{"formula": "clean wurtzite ZnO(101̄0)", "case": "surface O atom (bonded to 3 Zn, and to C of the adsorbate; 0.3 Å below the adsorbate-free surface's top heavy atom) beside intact adsorbed HCOOH, coverage 0.75 × 10¹⁴ cm⁻²", "xc": "r²SCAN+rVV10", "remark": "at best metastable, as a reacted form is lower", "shortest bond length O-Zn [Å]": 1.97, "longest bond length O-Zn [Å]": 2.04, "bond length O-C (to the adsorbate) [Å]": 1.47}